methyl-terminated amorphous SiO<sub>2</sub> with residual OH (2.8 Si-CH<sub>3</sub> and 1.4 OH per nm²), a model of SiOCH, Hf(NO3)4 adsorbed, lateral cell area: 1.45 nm² / transition-state theory on r2SCAN+rVV10 (remark: not checked against measurements; one patch of a glass that a learned potential made; the slab may have a lower form) / Arrhenius activation energy for molecular desorption (250 °C): 0.98 eV / log10 of the pre-exponential factor for molecular desorption in s⁻¹ at 250 °C: 19.4 / log10 of the first-order rate constant for molecular desorption in s⁻¹ at 150 °C: 7.7 / log10 of the first-order rate constant for molecular desorption in s⁻¹ at 250 °C: 9.9 / log10 of the first-order rate constant for molecular desorption in s⁻¹ at 350 °C: 11.4 / log10 of the first-order rate constant for molecular desorption in s⁻¹ at 450 °C: 12.5